Computed values

Q: What does r²SCAN give for Hf4C3N (R-3m)?
A: The calculated density is 12.89 g/cc, the energy above the lowest-energy combination of other phases is 8 meV/atom, the E_coh is 7.98 eV/atom and the density of states at the Fermi level is 0.14 per eV per atom.